Relaxed structures from a DFT study of these cases:
- an O vacancy with added H near the interface of amorphous La2O3 on amorphous SiO2
- an O vacancy near the interface of amorphous La2O3 on amorphous SiO2

They can include metastable forms and reference structures, such as a clean host or a free molecule. Learned potentials proposed many of the starting structures, and made any amorphous part.

A periodic cell (HLa36O123Si35, charge +2, net moment 1 μB), relaxed in r2SCAN:
195
Lattice="11 0 0 0 11 0 0 0 26.0342" pbc="T T T"
O 4.534 5.798 0.046
Si 1.356 3.882 0.053
O 5.707 8.115 0.287
O 0.917 8.209 0.303
La 1.342 0.833 0.421
O 7.415 10.817 0.57
O 9.967 0.451 0.811
La 8.733 2.971 0.761
O 2.738 3.347 0.802
La 10.342 6.435 0.821
O 0.119 3.306 0.935
O 3.045 10.392 1.059
La 2.809 7.148 1.34
O 6.001 3.324 1.566
O 8.79 5.002 2.168
O 5.396 10.66 2.445
O 0.931 6.152 2.537
La 7.252 9.056 2.497
O 9.523 8.398 2.6
La 6.46 5.399 2.712
O 1.285 0.854 2.888
O 8.546 2.035 2.884
O 4.124 5.848 2.944
La 2.746 3.987 3.209
La 10.064 0.045 3.255
La 6.292 1.667 3.393
O 2.679 8.35 3.396
La 3.169 10.616 3.396
O 6.394 7.539 4.065
O 3.854 2.258 4.21
La 9.662 3.967 4.168
La 0.183 7.587 4.179
O 7.938 10.269 4.441
O 6.885 4.057 4.485
O 1.035 3.841 4.763
O 10.249 1.73 4.985
La 4.017 7.238 4.966
O 0.275 9.843 4.974
La 1.458 1.665 5.531
O 9.978 5.814 5.644
O 3.617 5.059 5.668
O 6.235 1.389 5.796
O 3.014 10.759 6.029
O 1.761 7.447 6.115
La 7.438 8.5 6.101
La 5.344 3.614 6.187
La 8.553 1.004 6.331
La 1.445 5.183 6.748
O 5.237 8.243 6.933
La 1.251 9.533 7.01
La 5.063 10.918 7.3
O 1.591 2.777 7.597
O 8.76 3.057 7.583
O 7.419 10.387 7.562
O 10.565 0.222 7.841
La 8.854 5.61 7.828
O 8.885 7.945 7.857
H 3.786 8.794 7.94
O 6.255 4.981 8.06
O 5.04 2.084 8.248
O 10.954 5.197 8.619
O 3.203 9.256 8.585
O 2.944 5.342 8.885
La 10.645 2.601 9.049
La 4.868 6.658 9.056
La 9.204 9.859 9.219
La 3.17 2.918 9.344
La 7.086 2.923 9.287
O 8.899 1.349 10.098
O 8.481 4.594 10.139
La 1.199 5.95 10.474
O 0.27 8.809 10.589
O 1.145 3.599 10.679
O 2.466 1.095 10.751
La 2.521 9.72 10.917
O 3.219 7.305 11.138
O 6.101 6.637 11.17
O 4.149 3.759 11.487
O 8.46 9.794 11.511
O 6.536 2.39 11.576
La 6.393 8.833 11.895
La 8.024 5.332 12.171
La 8.533 1.152 12.307
Si 5.365 3.141 12.393
O 4.713 10.448 12.38
La 1.978 2.52 12.521
O 10.617 6.244 12.623
La 10.264 8.754 12.742
La 4.229 6.082 12.828
O 0.039 1.416 13.067
O 1.896 5.028 13.113
O 1.541 9.679 13.135
O 5.954 4.415 13.187
O 4.583 2.014 13.323
O 8.845 3.357 13.279
O 8.146 7.608 13.4
Si 4.707 0.408 13.665
Si 0.548 5.609 13.804
O 5.668 7.667 13.975
O 9.521 10.667 14.08
O 3.338 0.185 14.505
O 6.107 0.22 14.515
Si 10.622 0.763 14.511
Si 2.064 10.174 14.576
O 10.752 4.495 14.685
Si 7.127 7.713 14.681
Si 9.465 3.482 14.762
O 0.96 6.841 14.844
O 0.887 0.066 15.284
O 9.968 2.036 15.326
O 3.502 6.292 15.401
O 2.545 8.857 15.397
O 7.357 9.113 15.471
O 8.289 4.061 15.73
O 7.458 6.538 15.734
Si 2.222 7.32 15.742
Si 6.688 10.513 15.888
O 5.649 4.731 16.176
Si 7.242 5.095 16.408
O 7.775 0.446 16.64
Si 4.229 5.369 16.599
O 5.432 10.274 16.876
O 3.114 4.253 16.952
O 2.061 7.259 17.35
O 0.94 2.885 17.731
O 4.47 6.384 17.834
Si 8.255 1.146 18.02
O 7.578 5.143 17.999
O 9.864 1.326 18.109
O 7.532 2.581 18.206
Si 2.362 3.504 18.181
Si 3.32 7.401 18.389
Si 5.16 9.867 18.417
O 3.885 8.892 18.458
O 3.372 2.336 18.642
Si 10.731 2.534 18.761
Si 8.113 3.921 18.92
O 9.733 3.806 18.95
O 6.491 9.13 19.028
O 4.812 0.197 19.27
O 7.827 0.307 19.32
O 1.967 4.525 19.384
Si 3.741 1.272 19.798
O 2.874 6.929 19.84
Si 7.579 9.876 19.984
O 0.365 2.147 20.209
O 9.026 9.174 20.223
O 2.413 0.49 20.289
O 7.569 4.054 20.435
Si 2.519 5.516 20.53
O 4.379 2.139 21.02
Si 1.079 0.976 21.082
O 3.862 4.808 21.082
O 0.337 8.192 21.18
O 0.007 10.784 21.175
Si 10.241 9.376 21.302
O 6.816 10.09 21.391
O 1.499 5.915 21.736
Si 4.375 3.51 21.871
Si 7.418 3.816 22.014
Si 1.342 7.47 22.229
O 2.871 8.077 22.244
O 5.846 3.817 22.439
O 1.605 1.519 22.521
O 8.015 2.38 22.506
O 8.094 5.026 22.831
O 9.539 9.341 22.75
Si 6.312 10.064 22.889
O 4.758 9.674 23.132
O 3.452 3.333 23.199
Si 3.874 8.345 23.46
O 6.394 0.528 23.581
O 0.813 7.758 23.733
Si 2.428 2.164 23.757
O 4.914 7.173 23.845
O 7.171 9.009 23.767
Si 7.565 1.637 23.882
Si 8.754 8.681 23.964
O 8.987 7.105 24.121
Si 8.288 5.646 24.304
O 8.82 0.848 24.559
O 1.326 2.935 24.698
O 0.964 10.341 24.71
O 3.362 1.309 24.774
O 3.029 8.645 24.83
Si 1.324 8.82 24.907
O 6.987 2.664 24.964
O 6.854 5.914 25.068
O 9.21 4.832 25.302
Si 5.525 6.834 25.336
O 9.208 9.311 25.383
La 4.863 3.534 25.629
O 1.371 5.46 25.896
Si 8.85 10.832 25.868
La 4.931 10.472 26.027

A periodic cell (HLa36O123Si35, charge +2, net moment 1 μB), relaxed in r2SCAN:
195
Lattice="11 0 0 0 11 0 0 0 26.0342" pbc="T T T"
La 4.915 10.453 0.002
Si 1.371 3.874 0.054
O 4.575 5.775 0.058
O 5.736 8.102 0.28
O 0.932 8.181 0.325
La 1.345 0.837 0.441
O 7.417 10.832 0.57
O 9.974 0.443 0.813
La 8.729 2.96 0.754
O 2.749 3.331 0.802
La 10.356 6.402 0.847
O 0.13 3.312 0.936
O 3.034 10.407 1.075
La 2.821 7.081 1.353
O 6.058 3.268 1.536
O 8.782 4.988 2.172
La 7.26 9.01 2.443
O 5.397 10.59 2.429
O 0.927 6.118 2.564
O 9.552 8.414 2.635
La 6.451 5.328 2.73
O 1.309 0.898 2.933
O 8.576 2.03 2.873
O 4.108 5.769 2.947
La 2.71 3.892 3.232
La 10.064 0.024 3.27
La 6.319 1.58 3.375
O 2.699 8.309 3.399
La 3.172 10.595 3.424
O 6.416 7.498 4.012
O 3.966 2.248 4.157
La 9.643 3.929 4.173
La 0.236 7.618 4.184
O 7.928 10.287 4.391
O 6.903 4.011 4.522
O 1 3.727 4.791
O 10.172 1.68 5.036
La 4.04 7.161 4.954
O 0.349 9.875 4.98
La 1.35 1.551 5.606
O 3.571 4.983 5.655
O 10.011 5.78 5.665
O 6.206 1.331 5.779
La 7.487 8.481 6.03
O 3.056 10.709 6.001
La 5.277 3.467 6.134
O 1.81 7.396 6.11
La 8.426 0.993 6.334
La 1.392 5.149 6.704
O 5.36 8.121 6.881
La 1.381 9.46 7.082
La 4.926 10.676 7.479
O 1.613 2.764 7.632
O 8.711 3.053 7.587
O 7.431 10.312 7.581
La 8.82 5.582 7.81
O 8.903 7.901 7.834
O 10.643 0.225 7.898
O 6.093 4.902 8.123
O 5.006 1.975 8.306
O 10.914 5.139 8.626
O 3.114 9.568 8.675
O 2.867 5.421 8.868
La 4.826 6.748 8.931
La 10.617 2.578 9.008
La 9.213 9.829 9.153
La 7.024 2.916 9.272
La 3.231 3.093 9.285
O 8.877 1.348 10.087
O 8.443 4.615 10.122
La 1.123 5.963 10.447
O 0.291 8.597 10.572
O 1.208 3.476 10.673
O 2.89 1.133 10.918
La 2.495 9.54 10.853
O 3.168 7.293 11.101
H 3.792 0.875 11.181
O 6.068 6.689 11.153
O 4.138 3.814 11.542
O 8.497 9.785 11.468
O 6.514 2.423 11.597
La 6.413 8.864 11.851
La 8.01 5.348 12.141
La 8.532 1.165 12.275
O 4.816 10.581 12.328
Si 5.368 3.19 12.43
La 1.99 2.678 12.631
O 10.58 6.234 12.644
La 10.246 8.735 12.735
La 4.25 6.13 12.79
O 0.102 1.443 13.043
O 1.887 5.085 13.096
O 1.504 9.652 13.127
O 8.867 3.372 13.246
O 5.97 4.466 13.208
O 4.584 2.076 13.379
O 8.13 7.62 13.384
Si 4.738 0.457 13.673
Si 0.535 5.633 13.815
O 5.652 7.732 13.949
O 9.549 10.687 14.024
O 3.347 0.164 14.449
O 6.116 0.267 14.545
Si 10.648 0.775 14.472
Si 2.061 10.168 14.544
Si 9.473 3.486 14.735
O 10.796 4.462 14.671
Si 7.109 7.74 14.662
O 0.948 6.846 14.864
O 0.906 0.083 15.262
O 9.965 2.033 15.291
O 3.505 6.296 15.39
O 2.55 8.861 15.38
O 7.368 9.136 15.448
O 8.304 4.094 15.693
O 7.419 6.56 15.717
Si 2.23 7.327 15.741
Si 6.698 10.526 15.898
O 5.652 4.724 16.171
Si 7.243 5.108 16.388
Si 4.234 5.37 16.588
O 7.795 0.437 16.658
O 3.116 4.255 16.939
O 5.439 10.273 16.875
O 2.075 7.272 17.349
O 0.956 2.882 17.729
O 4.478 6.383 17.824
Si 8.272 1.149 18.032
O 7.596 5.149 17.975
O 9.88 1.33 18.112
O 7.55 2.589 18.192
Si 2.375 3.509 18.178
Si 3.334 7.402 18.39
Si 5.175 9.87 18.419
O 3.905 8.891 18.464
O 3.393 2.348 18.639
Si 10.746 2.54 18.762
O 9.75 3.816 18.936
Si 8.129 3.931 18.906
O 6.514 9.144 19.022
O 4.824 0.203 19.265
O 7.843 0.325 19.34
O 1.977 4.534 19.376
Si 3.754 1.28 19.795
O 2.889 6.929 19.841
Si 7.591 9.887 19.994
O 0.375 2.158 20.213
O 9.035 9.183 20.237
O 2.422 0.502 20.279
O 7.586 4.06 20.421
Si 2.525 5.519 20.532
O 4.394 2.14 21.019
Si 1.091 0.983 21.082
O 3.863 4.804 21.086
O 0.345 8.198 21.197
O 0.02 10.79 21.172
Si 10.252 9.385 21.315
O 6.809 10.086 21.392
O 1.502 5.917 21.734
Si 4.39 3.51 21.873
Si 7.438 3.809 22.002
Si 1.348 7.469 22.243
O 2.879 8.071 22.256
O 5.865 3.825 22.423
O 1.622 1.518 22.521
O 8.023 2.362 22.479
O 8.129 5.007 22.823
O 9.555 9.36 22.766
Si 6.318 10.055 22.895
O 4.766 9.663 23.147
O 3.475 3.322 23.204
Si 3.881 8.333 23.474
O 6.406 0.52 23.582
O 0.826 7.75 23.75
Si 2.443 2.159 23.762
O 7.182 8.994 23.758
Si 7.581 1.631 23.867
O 4.916 7.155 23.853
Si 8.765 8.676 23.966
O 9.008 7.101 24.099
Si 8.316 5.64 24.293
O 8.831 0.842 24.554
O 1.338 2.932 24.696
O 0.969 10.325 24.74
O 3.369 1.298 24.778
O 3.042 8.636 24.848
O 7.009 2.675 24.932
Si 1.334 8.805 24.934
O 6.879 5.909 25.047
O 9.235 4.832 25.3
Si 5.55 6.817 25.335
O 9.197 9.302 25.395
La 4.885 3.507 25.634
O 1.396 5.453 25.903
Si 8.854 10.831 25.869

A periodic cell (HLa36O123Si35, charge +2, net moment 1 μB), relaxed in r2SCAN:
195
Lattice="11 0 0 0 11 0 0 0 26.0342" pbc="T T T"
La 4.945 10.48 0.027
O 4.722 5.793 0.246
O 5.826 8.149 0.276
La 1.371 0.88 0.356
O 0.946 8.193 0.354
O 7.456 10.875 0.603
La 8.765 2.993 0.742
O 2.775 3.379 0.669
O 10.016 0.461 0.795
O 0.19 3.359 0.909
La 10.311 6.448 0.856
O 3.033 10.471 1.034
La 2.791 7.043 1.358
O 6.013 3.197 1.501
O 8.723 4.96 2.155
La 7.326 8.984 2.408
O 5.379 10.607 2.43
O 0.916 6.07 2.534
O 9.546 8.229 2.513
La 6.327 5.293 2.674
O 1.395 1.093 2.873
O 8.615 2.053 2.862
La 2.374 3.867 3.06
O 3.972 5.619 3.153
La 10.161 0.136 3.259
La 6.444 1.536 3.336
O 2.688 8.315 3.311
La 3.117 10.583 3.387
O 6.372 7.488 3.913
La 0.196 7.58 4.189
La 9.49 4.043 4.252
O 8.046 10.287 4.309
O 6.871 3.941 4.423
O 3.576 2.563 4.553
O 0.397 9.869 4.841
O 0.951 4.018 4.918
La 4.083 7.283 4.93
O 10.266 1.769 4.982
O 9.559 6.087 5.511
La 1.475 1.741 5.614
O 6.246 1.318 5.685
O 3.112 10.696 5.87
La 7.609 8.441 5.985
La 5.26 3.45 6.082
O 1.763 7.44 6.097
La 8.547 0.985 6.318
O 4.008 5.493 6.447
O 5.431 8.217 6.76
La 1.653 5.225 6.893
La 1.397 9.577 7.02
La 4.977 10.704 7.384
O 8.855 3.034 7.545
O 7.478 10.336 7.508
O 1.7 2.819 7.678
O 10.624 0.238 7.801
La 8.87 5.593 7.813
O 6.43 4.851 7.991
O 8.767 7.885 7.957
O 5.056 2.052 8.236
La 4.965 6.486 8.495
O 0.017 5.221 8.582
O 3.037 9.93 8.63
La 10.683 2.585 9.049
O 2.949 5.402 9.111
La 7.124 2.862 9.22
La 9.237 9.846 9.194
La 3.248 2.91 9.449
O 8.916 1.333 10.071
O 8.522 4.559 10.131
La 1.104 5.91 10.518
O 0.164 8.885 10.554
O 1.084 3.627 10.741
H 3.799 7.581 10.717
La 2.426 9.965 10.847
O 2.468 1.263 10.91
O 5.953 6.598 11.208
O 3.07 7.493 11.357
O 6.484 2.407 11.524
O 8.37 9.798 11.456
O 4.092 3.773 11.625
La 6.316 8.79 11.831
La 7.986 5.317 12.126
La 8.491 1.14 12.271
O 4.715 10.471 12.347
Si 5.356 3.118 12.432
La 1.92 2.622 12.649
O 10.581 6.268 12.654
La 10.209 8.775 12.702
La 4.279 6.009 12.91
O 10.993 1.412 13.038
O 1.879 5.108 13.14
O 1.45 9.677 13.133
O 5.984 4.375 13.232
O 8.812 3.355 13.252
O 4.607 1.999 13.38
O 8.104 7.596 13.352
Si 4.688 0.384 13.663
Si 0.511 5.644 13.837
O 5.646 7.671 13.987
O 9.468 10.672 14.052
O 3.295 0.165 14.467
O 6.074 0.17 14.526
Si 10.577 0.76 14.483
Si 2.006 10.172 14.553
Si 9.431 3.475 14.734
O 10.742 4.464 14.657
Si 7.121 7.709 14.656
O 0.902 6.833 14.92
O 0.846 0.087 15.269
O 9.926 2.031 15.303
O 3.475 6.319 15.428
O 2.492 8.871 15.396
O 7.381 9.094 15.46
O 8.263 4.054 15.71
O 7.462 6.533 15.709
Si 2.186 7.34 15.769
Si 6.683 10.477 15.886
O 5.624 4.765 16.172
Si 7.229 5.098 16.391
O 7.757 0.423 16.641
Si 4.212 5.399 16.621
O 5.438 10.208 16.883
O 3.101 4.277 16.964
O 2.048 7.294 17.379
O 0.943 2.893 17.717
O 4.455 6.404 17.862
Si 8.257 1.125 18.01
O 7.566 5.126 17.982
O 9.866 1.32 18.071
O 7.526 2.557 18.206
Si 2.361 3.508 18.185
Si 3.304 7.421 18.419
Si 5.176 9.854 18.435
O 3.883 8.904 18.517
O 3.383 2.341 18.619
Si 10.728 2.524 18.732
O 9.729 3.794 18.929
Si 8.108 3.905 18.902
O 6.501 9.117 19.059
O 4.849 0.214 19.251
O 7.871 0.28 19.321
O 1.969 4.507 19.408
Si 3.766 1.28 19.773
O 2.839 6.935 19.86
Si 7.597 9.864 20.006
O 0.363 2.123 20.176
O 2.441 0.49 20.258
O 9.031 9.145 20.271
O 7.572 4.045 20.422
Si 2.524 5.511 20.543
Si 1.096 0.962 21.042
O 4.4 2.155 20.994
O 3.902 4.832 21.054
O 0.042 10.755 21.143
O 0.355 8.164 21.23
Si 10.268 9.359 21.326
O 6.819 10.109 21.404
Si 4.401 3.527 21.841
O 1.52 5.885 21.771
Si 7.44 3.796 22
Si 1.362 7.438 22.276
O 2.9 8.028 22.3
O 5.868 3.816 22.436
O 1.618 1.519 22.476
O 8.02 2.343 22.47
O 8.141 4.995 22.814
O 9.591 9.373 22.788
Si 6.331 10.037 22.906
O 3.456 3.361 23.155
O 4.791 9.614 23.176
Si 3.893 8.298 23.523
O 6.415 0.498 23.613
Si 2.435 2.188 23.699
O 7.206 8.967 23.744
O 0.84 7.732 23.78
Si 7.595 1.615 23.864
O 4.893 7.098 23.943
Si 8.79 8.676 23.972
O 9.039 7.099 24.095
Si 8.348 5.636 24.278
O 8.851 0.83 24.542
O 1.306 2.962 24.612
O 3.36 1.333 24.719
O 0.973 10.311 24.727
O 7.042 2.674 24.925
O 3.052 8.628 24.887
O 6.918 5.905 25.046
Si 1.346 8.798 24.953
O 9.273 4.827 25.278
Si 5.613 6.827 25.399
O 9.191 9.302 25.411
La 4.917 3.521 25.573
O 1.412 5.501 25.835
Si 8.879 10.845 25.874
Si 1.377 3.921 25.982

A periodic cell (HLa36O123Si35, charge +2, net moment 1 μB), relaxed in r2SCAN:
195
Lattice="11 0 0 0 11 0 0 0 26.0342" pbc="T T T"
La 4.888 10.473 0
Si 1.371 3.865 0.057
O 4.555 5.788 0.054
O 5.721 8.114 0.273
O 0.908 8.171 0.315
La 1.317 0.826 0.453
O 7.389 10.848 0.544
La 8.695 2.955 0.746
O 9.943 0.455 0.819
O 2.737 3.315 0.813
La 10.377 6.344 0.798
O 0.106 3.355 0.937
O 3.012 10.398 1.087
La 2.813 7.106 1.351
O 6.06 3.29 1.542
O 8.777 5.022 2.139
La 7.24 9.054 2.426
O 5.383 10.622 2.429
O 0.912 6.136 2.552
La 6.465 5.351 2.732
O 9.535 8.54 2.731
O 1.275 0.896 2.918
O 8.572 2.065 2.865
O 4.115 5.797 2.931
La 2.744 3.895 3.24
La 10.031 0.045 3.296
La 6.307 1.605 3.424
O 2.685 8.332 3.401
La 3.16 10.644 3.427
O 6.426 7.526 3.985
O 3.933 2.179 4.094
La 9.688 3.962 4.121
La 0.242 7.657 4.176
O 7.867 10.38 4.396
O 6.91 4.034 4.529
O 1.015 3.738 4.769
La 4.049 7.194 4.915
O 0.367 9.906 5.012
O 10.142 1.73 5.061
La 1.333 1.559 5.612
O 3.577 5.012 5.64
O 10.025 5.793 5.636
O 6.171 1.384 5.834
La 7.507 8.561 5.991
O 1.835 7.419 6.126
O 3.037 10.772 6.084
La 5.324 3.592 6.214
La 8.409 1.095 6.387
La 1.376 5.16 6.696
O 5.346 8.278 6.779
La 1.396 9.462 7.104
La 4.977 10.761 7.446
O 1.612 2.804 7.602
O 7.442 10.365 7.574
O 8.712 3.114 7.699
La 8.789 5.651 7.771
O 8.98 7.982 7.767
O 10.651 0.271 7.896
O 6.177 5.007 8.024
O 5.056 2.068 8.347
O 10.857 5.177 8.621
O 3.221 9.285 8.68
O 2.803 5.482 8.848
La 4.524 7.052 8.812
La 10.671 2.558 9.028
La 9.243 9.857 9.149
La 3.193 3.024 9.324
La 7.013 3.066 9.343
O 8.903 1.428 10.133
O 8.22 4.934 10.237
La 1.088 5.992 10.406
H 6.704 6.059 10.378
O 0.255 8.745 10.569
O 2.483 1.184 10.723
O 1.128 3.657 10.681
O 6.101 6.622 10.915
La 2.534 9.781 10.856
O 3.299 7.397 11.106
O 4.173 3.796 11.509
O 8.445 9.806 11.469
O 6.579 2.453 11.653
La 6.399 8.889 11.812
La 8.541 1.141 12.298
O 4.833 10.547 12.334
Si 5.384 3.196 12.436
La 8.133 5.304 12.386
La 1.981 2.542 12.496
O 10.607 6.225 12.688
La 10.28 8.757 12.712
La 4.152 6.092 12.77
O 0.075 1.384 13.073
O 1.917 5.048 13.131
O 1.545 9.629 13.126
O 5.955 4.496 13.209
O 8.951 3.318 13.303
O 4.599 2.072 13.366
O 8.14 7.636 13.36
Si 4.749 0.458 13.655
Si 0.576 5.608 13.846
O 5.666 7.658 13.846
O 9.543 10.643 14.081
O 3.359 0.164 14.433
O 6.126 0.269 14.539
Si 10.657 0.726 14.512
Si 2.094 10.144 14.547
Si 7.093 7.717 14.62
O 10.809 4.475 14.735
Si 9.537 3.444 14.803
O 0.988 6.84 14.874
O 0.924 0.026 15.279
O 10.022 1.997 15.358
O 3.539 6.282 15.396
O 2.608 8.845 15.381
O 7.291 9.095 15.445
O 7.422 6.502 15.636
O 8.317 4.053 15.699
Si 2.268 7.317 15.749
Si 6.681 10.517 15.895
O 5.663 4.687 16.186
Si 7.252 5.078 16.377
Si 4.248 5.344 16.596
O 7.795 0.399 16.67
O 3.118 4.241 16.946
O 5.414 10.292 16.871
O 2.099 7.257 17.353
O 0.956 2.858 17.736
O 4.496 6.358 17.833
Si 8.265 1.135 18.037
O 7.617 5.151 17.959
O 9.875 1.308 18.133
O 7.554 2.585 18.173
Si 2.37 3.499 18.183
Si 3.354 7.381 18.398
Si 5.171 9.87 18.413
O 3.917 8.871 18.467
O 3.39 2.346 18.659
Si 10.745 2.522 18.771
O 9.752 3.803 18.933
Si 8.133 3.925 18.895
O 6.522 9.147 18.993
O 4.814 0.191 19.273
O 7.822 0.335 19.358
O 1.959 4.535 19.367
Si 3.745 1.266 19.806
O 2.905 6.913 19.849
Si 7.582 9.883 19.988
O 0.373 2.152 20.226
O 9.031 9.188 20.227
O 2.411 0.487 20.282
O 7.579 4.059 20.405
Si 2.512 5.506 20.532
O 4.384 2.113 21.039
Si 1.086 0.974 21.091
O 3.835 4.772 21.091
O 0.334 8.195 21.19
O 0.008 10.788 21.186
Si 10.241 9.381 21.314
O 6.786 10.047 21.381
O 1.489 5.916 21.73
Si 4.378 3.489 21.882
Si 7.427 3.821 21.988
Si 1.337 7.468 22.237
O 2.865 8.075 22.253
O 5.856 3.824 22.409
O 1.623 1.505 22.529
O 8.024 2.383 22.478
O 8.101 5.036 22.799
O 9.537 9.345 22.761
Si 6.305 10.048 22.887
O 3.477 3.303 23.224
O 4.751 9.67 23.151
O 6.407 0.523 23.548
Si 3.865 8.338 23.473
O 0.81 7.747 23.742
Si 2.44 2.139 23.775
O 4.902 7.161 23.848
O 7.167 8.992 23.759
Si 7.569 1.638 23.854
Si 8.749 8.676 23.971
O 8.996 7.102 24.123
Si 8.292 5.64 24.282
O 8.822 0.858 24.548
O 1.332 2.911 24.708
O 0.947 10.323 24.74
O 3.361 1.275 24.791
O 3.022 8.637 24.845
O 6.978 2.669 24.922
Si 1.314 8.803 24.928
O 6.86 5.908 25.044
O 9.214 4.807 25.265
Si 5.534 6.826 25.332
O 9.181 9.315 25.393
La 4.875 3.521 25.651
O 1.415 5.442 25.881
Si 8.834 10.845 25.861

A periodic cell (HLa36O123Si35, charge +1), relaxed in r2SCAN:
195
Lattice="11 0 0 0 11 0 0 0 26.0342" pbc="T T T"
O 4.549 5.768 0.046
Si 1.344 3.896 0.066
La 4.908 10.435 0.067
O 5.709 8.091 0.304
La 1.325 0.863 0.435
O 0.922 8.205 0.351
O 7.394 10.818 0.61
O 9.958 0.432 0.811
La 8.716 2.982 0.772
O 2.719 3.355 0.82
O 0.106 3.294 0.923
La 10.306 6.452 0.89
O 3.019 10.46 1.092
La 2.789 7.05 1.385
O 6.042 3.269 1.531
O 8.76 4.979 2.196
La 7.231 8.995 2.544
O 5.367 10.569 2.491
O 0.879 6.122 2.602
O 9.513 8.323 2.591
La 6.422 5.337 2.732
O 1.269 0.922 2.896
O 8.546 2.005 2.851
O 4.082 5.741 2.954
La 10.057 0.034 3.255
La 2.669 3.858 3.286
La 6.292 1.597 3.367
O 2.726 8.312 3.382
La 3.076 10.604 3.465
O 6.418 7.469 4.08
O 4.009 2.264 4.154
La 9.581 3.923 4.242
La 0.131 7.557 4.231
O 6.905 3.987 4.482
O 7.963 10.193 4.483
O 0.978 3.72 4.869
O 0.388 9.863 4.909
O 10.131 1.655 4.977
La 4.026 7.199 4.97
O 3.604 4.993 5.667
O 9.935 5.794 5.656
O 6.233 1.315 5.778
La 1.259 1.524 5.768
O 2.964 10.776 6.041
La 5.317 3.527 6.137
O 1.784 7.387 6.09
La 7.533 8.49 6.157
La 8.52 0.992 6.404
La 1.474 5.132 6.761
O 5.217 8.234 6.897
La 1.042 9.362 7.06
La 4.989 10.856 7.222
O 9.605 8.312 7.392
O 8.788 3.144 7.503
O 7.405 10.328 7.612
O 10.673 0.373 7.714
O 1.576 2.811 7.694
La 8.95 5.755 7.871
H 3.706 8.765 7.945
O 6.223 4.92 8.054
O 5.013 2.022 8.219
O 10.972 5.274 8.636
O 3.205 9.283 8.612
O 2.961 5.328 8.899
La 4.944 6.59 9.002
La 10.602 2.704 9.098
La 7.089 2.928 9.191
La 9.264 9.854 9.219
La 3.197 2.909 9.377
O 8.881 1.329 10.017
O 8.593 4.471 10.086
La 1.248 5.952 10.513
O 0.265 8.974 10.518
O 1.165 3.614 10.71
O 2.53 1.117 10.83
La 2.483 9.742 10.91
O 5.96 6.53 11.2
O 3.147 7.356 11.18
O 6.548 2.482 11.502
O 4.122 3.783 11.536
O 8.447 9.903 11.531
La 6.487 8.751 11.799
La 8.039 5.355 12.041
La 8.527 1.196 12.252
O 4.87 10.454 12.266
Si 5.387 3.179 12.384
La 2.009 2.539 12.561
O 10.639 6.275 12.644
La 10.224 8.769 12.686
La 4.229 6.101 12.835
O 0.02 1.441 13
O 1.504 9.633 13.124
O 8.852 3.416 13.247
O 5.974 4.431 13.205
O 1.895 5.033 13.159
O 4.66 1.995 13.289
O 8.125 7.64 13.373
Si 4.778 0.381 13.573
Si 0.548 5.635 13.833
O 5.664 7.716 13.961
O 9.54 10.678 14.064
O 3.374 0.135 14.354
O 6.124 0.195 14.505
Si 10.629 0.793 14.453
Si 2.068 10.18 14.525
Si 9.453 3.513 14.736
O 10.732 4.536 14.716
Si 7.117 7.728 14.665
O 0.962 6.857 14.882
O 0.939 0.151 15.21
O 9.971 2.06 15.277
O 3.512 6.344 15.43
O 2.528 8.902 15.416
O 7.375 9.1 15.498
O 8.269 4.045 15.726
O 7.452 6.534 15.701
Si 2.222 7.359 15.76
Si 6.695 10.504 15.881
O 5.634 4.75 16.193
Si 7.236 5.099 16.39
O 7.771 0.451 16.638
Si 4.226 5.405 16.616
O 5.439 10.271 16.877
O 3.101 4.294 16.965
O 2.062 7.301 17.371
O 0.939 2.911 17.732
O 4.467 6.405 17.866
Si 8.256 1.156 18.009
O 7.577 5.152 17.984
O 9.865 1.345 18.088
O 7.528 2.588 18.203
Si 2.357 3.534 18.187
Si 3.317 7.427 18.412
Si 5.166 9.887 18.422
O 3.889 8.916 18.488
O 3.369 2.361 18.634
Si 10.727 2.549 18.753
O 9.729 3.82 18.944
Si 8.108 3.932 18.911
O 6.491 9.154 19.051
O 4.817 0.23 19.257
O 7.848 0.321 19.319
O 1.962 4.541 19.403
Si 3.745 1.3 19.791
O 2.855 6.953 19.859
Si 7.577 9.905 20.005
O 0.355 2.153 20.202
O 2.419 0.518 20.288
O 9.014 9.189 20.261
O 7.572 4.057 20.431
Si 2.511 5.537 20.548
O 4.385 2.17 21.007
Si 1.08 0.993 21.081
O 3.864 4.838 21.088
O 0.312 8.193 21.228
O 0.02 10.789 21.17
Si 10.234 9.395 21.334
O 6.804 10.148 21.403
O 1.489 5.922 21.756
Si 4.379 3.534 21.87
Si 7.426 3.805 22.011
Si 1.324 7.472 22.271
O 2.849 8.084 22.273
O 5.853 3.836 22.428
O 1.595 1.543 22.52
O 8 2.352 22.488
O 8.126 4.993 22.834
O 9.539 9.4 22.784
Si 6.288 10.085 22.899
O 4.738 9.678 23.122
O 3.451 3.348 23.189
Si 3.859 8.356 23.484
O 6.359 0.543 23.604
Si 2.421 2.19 23.759
O 0.809 7.75 23.779
O 7.154 9.022 23.755
Si 7.551 1.637 23.884
O 4.895 7.18 23.86
O 8.975 7.118 24.049
Si 8.736 8.695 23.965
Si 8.299 5.657 24.295
O 8.786 0.828 24.571
O 1.325 2.977 24.689
O 0.949 10.332 24.738
O 3.345 1.332 24.774
O 6.997 2.699 24.938
O 3.028 8.658 24.861
O 6.86 5.93 25.037
Si 1.319 8.818 24.957
O 9.217 4.875 25.32
Si 5.524 6.821 25.341
O 9.162 9.294 25.405
La 4.852 3.497 25.651
O 1.354 5.475 25.934
Si 8.82 10.822 25.892
